Calculated properties

- tetragonal MgSm3Y2 (P4/mmm): SevenNet-l3i5 (machine-learned potential) formation energy -0.03 eV per atom
- Na2WO4 (I-42m): PBEsol formation energy -2.11 eV per atom [measured: Na2WO4 (Fd-3m): formation enthalpy -1547 kJ/mol, or -2.291 eV/atom]